Compound; Space group; Method; Result
C₁₀H₁₂N₄O; P2/c; r2SCAN+rVV10; "electron effective mass mn* (density of states) 2.1 m0; 300 K effective density of conduction-band states NC 7.7e+19 per cm³; E_CB2 − E_CB1 0.54 eV; hole effective mass mh* 2.2 m0; m*_DOS,h 2.5 m0; Nv at 300 K 9.8e+19 per cm³"
Cu₂PtO₄; C2/m; HSE06 hybrid DFT; "maximum magnitude of the atomic-sphere moment μ(Cu) 0.71 μ_B; maximum magnitude of the atomic-sphere moment μ(O) 0.16 μ_B"